Computed values

We ran HSE06 on r2SCAN geometries on an O atom (bonded to 2 In and 1 Ga; 3.48 Å from the defect) at interstitial H (charge -1; as a hydroxyl; nearest metals Ga at 2.5 Å, In at 2.6 Å, In at 2.9 Å, Ga at 2.9 Å and In at 3.0 Å) in low-density amorphous InGaZnO₄ (5.24 g/cm³) (remark: such values missed their lab check; a learned potential made the glass; metals trap two of the electrons, and in HSE06 such forms are almost never as stable as charge +1; includes a lasting rearrangement of the glass) and found that its ¹⁷O quadrupolar coupling constant C_Q is 5.78 MHz.